Simulation summary

crystal	symmetry	functional	result
Ti5NbIr6	Immm, #71	r2SCAN	⟨q_Bader⟩(Ti) 1.53 e; ⟨q_Bader⟩(Nb) 1.00 e; ⟨q_Bader⟩(Ir) -1.44 e
Sr3Mg9Zn2	Immm, #71	r2SCAN	⟨q_Bader⟩(Sr) 1.26 e; ⟨q_Bader⟩(Mg) 0.26 e; ⟨q_Bader⟩(Zn) -3.07 e
Y5Zn4Ga	P4/mmm, #123	r2SCAN	⟨q_Bader⟩(Y) 1.48 e; ⟨q_Bader⟩(Zn) -1.46 e; ⟨q_Bader⟩(Ga) -1.57 e
Ca2PtCu3Ga4	P-4m2, #115	r2SCAN	⟨q_Bader⟩(Ca) 1.41 e; ⟨q_Bader⟩(Pt) -1.22 e; ⟨q_Bader⟩(Cu) -0.48 e; ⟨q_Bader⟩(Ga) -0.04 e
BaNiSn2	Cmmm, #65	r2SCAN	⟨q_Bader⟩(Ba) 1.21 e; ⟨q_Bader⟩(Ni) -0.39 e; ⟨q_Bader⟩(Sn) -0.41 e
Ca4PdAu	P4/mmm, #123	r2SCAN	⟨q_Bader⟩(Ca) 1.26 e; ⟨q_Bader⟩(Pd) -2.49 e; ⟨q_Bader⟩(Au) -2.53 e
Ni2IrSn	P4/mmm, #123	r2SCAN	⟨q_Bader⟩(Ni) 0.02 e; ⟨q_Bader⟩(Ir) -0.87 e; ⟨q_Bader⟩(Sn) 0.84 e
MgNi2O4	Cmcm, #63	r2SCAN+U	⟨q_Bader⟩(Mg) 1.77 e; ⟨q_Bader⟩(Ni) 1.44 e; ⟨q_Bader⟩(O) -1.16 e
C12H18Cl3NO2Si2Ti	P-1, #2	r2SCAN+rVV10	⟨q_Bader⟩(Cl) -0.59 e
Zr3MoMn8	P1, #1	r2SCAN	⟨q_Bader⟩(Zr) 1.24 e; ⟨q_Bader⟩(Mo) -0.33 e; ⟨q_Bader⟩(Mn) -0.42 e
C16H12CoO6	P21/c, #14	r2SCAN+rVV10	⟨q_Bader⟩(Co) 1.45 e; ⟨q_Bader⟩(H) 0.06 e; ⟨q_Bader⟩(C) 0.32 e; ⟨q_Bader⟩(O) -1.23 e
YRh3	R-3m, #166	r2SCAN	⟨q_Bader⟩(Y) 1.74 e; ⟨q_Bader⟩(Rh) -0.58 e
C16H14N4OS	P-1, #2	r2SCAN+rVV10	⟨q_Bader⟩(C) 0.12 e; ⟨q_Bader⟩(H) 0.06 e; ⟨q_Bader⟩(O) -1.19 e; ⟨q_Bader⟩(N) -0.43 e; ⟨q_Bader⟩(S) 0.20 e
V3Au	Cmmm, #65	r2SCAN	⟨q_Bader⟩(V) 0.27 e; ⟨q_Bader⟩(Au) -0.81 e
In4Sn3	R-3m, #166	r2SCAN	⟨q_Bader⟩(In) 0.13 e; ⟨q_Bader⟩(Sn) -0.18 e
LaAuGaAl2	Imm2	r2SCAN	⟨q_Bader⟩(La) 1.48 e; ⟨q_Bader⟩(Au) -2.37 e; ⟨q_Bader⟩(Ga) -0.47 e; ⟨q_Bader⟩(Al) 0.68 e
FeVMoO7	P-1, #2	r2SCAN+U	⟨q_Bader⟩(Fe) 2.04 e; ⟨q_Bader⟩(V) 2.32 e; ⟨q_Bader⟩(Mo) 2.79 e; ⟨q_Bader⟩(O) -1.02 e
LaCe2Ge	P21/m, #11	r2SCAN	⟨q_Bader⟩(La) 1.25 e; ⟨q_Bader⟩(Ce) 0.25 e; ⟨q_Bader⟩(Ge) -1.74 e
Ta3Cr8Ga	P3m1	r2SCAN	⟨q_Bader⟩(Ta) 0.72 e; ⟨q_Bader⟩(Cr) -0.25 e; ⟨q_Bader⟩(Ga) -0.17 e
MnAuAl2	P4/mmm, #123	r2SCAN	⟨q_Bader⟩(Mn) -0.51 e; ⟨q_Bader⟩(Au) -1.47 e; ⟨q_Bader⟩(Al) 0.99 e
V2Mn4Ga3C3	C2/c, #15	r2SCAN	⟨q_Bader⟩(V) 1.30 e; ⟨q_Bader⟩(Mn) 0.80 e; ⟨q_Bader⟩(Ga) -0.40 e; ⟨q_Bader⟩(C) -1.54 e
RbTlWBr6	P-31c, #163	r2SCAN+U+rVV10	⟨q_Bader⟩(Rb) 0.86 e; ⟨q_Bader⟩(Tl) 0.72 e; ⟨q_Bader⟩(W) 1.86 e; ⟨q_Bader⟩(Br) -0.57 e
Y2CuSi3	Fmmm	r2SCAN	⟨q_Bader⟩(Y) 1.65 e; ⟨q_Bader⟩(Cu) -0.82 e; ⟨q_Bader⟩(Si) -0.83 e
Mg3CoO4	Cmmm	r2SCAN+U	⟨q_Bader⟩(Mg) 1.75 e; ⟨q_Bader⟩(Co) 1.33 e; ⟨q_Bader⟩(O) -1.64 e
Nb2PdPt	Cmmm, #65	r2SCAN	⟨q_Bader⟩(Nb) 1.02 e; ⟨q_Bader⟩(Pd) -0.82 e; ⟨q_Bader⟩(Pt) -1.23 e
FeU2S5	C2/c, #15	r2SCAN	⟨q_Bader⟩(Fe) 1.13 e; ⟨q_Bader⟩(U) 2.14 e; ⟨q_Bader⟩(S) -1.08 e
CoAm2(SO4)2(TeO3)2	P-1	r2SCAN+U	⟨q_Bader⟩(Co) 1.45 e; ⟨q_Bader⟩(Am) 2.25 e; ⟨q_Bader⟩(Te) 2.40 e; ⟨q_Bader⟩(S) 4.08 e; ⟨q_Bader⟩(O) -1.35 e
Zr6Sn2P	P-62m, #189	r2SCAN	⟨q_Bader⟩(Zr) 0.97 e; ⟨q_Bader⟩(Sn) -1.80 e; ⟨q_Bader⟩(P) -2.21 e
La5Ni6Ga11	Cmmm	r2SCAN	⟨q_Bader⟩(La) 1.37 e; ⟨q_Bader⟩(Ni) -0.65 e; ⟨q_Bader⟩(Ga) -0.27 e
Au4GeBi2	P21/m, #11	r2SCAN	⟨q_Bader⟩(Au) -0.45 e; ⟨q_Bader⟩(Ge) 0.53 e; ⟨q_Bader⟩(Bi) 0.64 e
SrCa2RhO5	Immm, #71	r2SCAN	⟨q_Bader⟩(Sr) 1.62 e; ⟨q_Bader⟩(Ca) 1.55 e; ⟨q_Bader⟩(Rh) 1.60 e; ⟨q_Bader⟩(O) -1.26 e
Sc2ZrSn	P4/mmm, #123	r2SCAN	⟨q_Bader⟩(Sc) 1.10 e; ⟨q_Bader⟩(Zr) -0.08 e; ⟨q_Bader⟩(Sn) -2.13 e